DFT results

## BaFePtO6 in No. 163, spins ferromagnetic
DFT-r2SCAN results
magnetic moment: 0.23 μB/atom

## wolframite InTaO4 in No. 13, +2% biaxial strain in the (010) plane, other dimensions held
DD-RSH-CAM results
theoretical band gap: 5.96 eV